DFT results

BN [F4̄3m], complex of an oxygen-on-nitrogen substitution and a vacant boron site (ON–VB), charge +1, spin 3/2, about C3v symmetry, nucleus: B with 4 N at 1.56 to 1.57 Å, 3.81 Å from the atom with the most spin, mean of 3 alike by r2SCAN on HSE06 geometries (remark: a state with opposed spins is lower; not HSE06's ground state) → ¹¹B quadrupolar coupling constant C_Q 0.12 MHz, ∫(ρ↑ − ρ↓) dV over the atom's Voronoi cell 0.007 electrons
O3 adsorbed on GaN(0001), with H on three in four of the top Ga atoms, coverage 0.95 per nm², intact by RPBE-D3//r2SCAN+rVV10 (remark: not checked against measurements; the gap nearly closes, so it's sensitive to the cell and method; the slab has an unscreened polarization field; at best metastable, as a reacted form is lower in r2SCAN+rVV10; a bond of the surface opens) → adsorption energy (negative if bound) -1.11 eV
O-deficient orthorhombic Pca2_1 ZrO₂ with uncompensated vacancies on 1.56% of the O sites, (001) thin film, ε_biaxial = 0%, Zr₃₂O₆₃ supercell, coherent switching via Pbcm with oxygen passing through the cation layers by DFT-LDA (remark: not checked against measurements) → energy barrier for polarization reversal 118.9 meV per formula unit, energy offset of the reversed-polarization state from the starting state, without dopant migration 0.1 meV per formula unit, spontaneous polarization P_s (half the switched charge along c) 64.9 μC/cm²
ordered Hf₀.₅Zr₀.₅O₂ [Pc], complex of a nitrogen-on-oxygen substitution and a titanium-on-hafnium substitution (NO–TiHf), polar orthorhombic phase, Hf and Zr in alternate (001) planes, charge 0, spin 1/2, on the O site with 2 Hf and 1 Zr at a mean 2.11 Å, about C1 symmetry, nucleus: Zr with 6 O at 2.02 to 2.27 Å and 1 N at 2.29 Å, 2.29 Å from the atom with the most spin by PBEsol on HSE06 geometries (remark: this charge is never the stable one) → ∫(ρ↑ − ρ↓) dV over the atom's Voronoi cell -0.004 electrons
4H-SiC [P63mc], vanadium (V, which isn't a vacancy) on Si's site next to interstitial H, 4H polytype, charge -2, spin 1, on the quasi-cubic site of Si, about Cs symmetry by PBEsol on HSE06 geometries → total spin population on the C atoms 0.10 electrons, total spin population on the H atoms 0.06 electrons, total spin population on the Si atoms 0.22 electrons, total spin population on the V atoms 1.62 electrons
α-cristobalite SiO2(101) with 4.9 NH2 per nm², etch step (*O)3Si(NH2) + HCl(g) → (*O)3SiCl + NH3(g) (HCl replacing NH2), 1.63 nm² cell by r2SCAN+rVV10 (remark: the surface is metastable, as it has a lower form) → outward dipole difference per cell, μ_final − μ_initial, between the surfaces after and before the step, with any gaseous product desorbed -0.43 e Å
Al₂O₃/GaN(0001), N atom (bonded to 1 H at 1.01 Å and 3 Ga at 1.94 to 2.02 Å; bonded to the added H; 1.5 Å into the GaN from the interface at the Ga face (0001) of GaN) at interstitial H (charge +1; 1.3 Å into the GaN from the interface at the Ga face (0001) of GaN) in a stack by r2SCAN ΔSCF on HSE06 geometries (remark: atoms' shifts narrowly missed their lab check; one small model of the interface; the glass has partly ordered) → defect-induced shift in the N 1s binding energy of the same atom 1.16 eV
Sb interstitial in a-SiBCN with 8% H, mean over the most stable site of each cell by r2SCAN+rVV10 on r2SCAN geometries (remark: not checked against measurements; the glass is a bond-switching model; the guest binds to a flaw of the glass in some cells; inside a band) → (+4/+3) transition level above the valence band -1.37 eV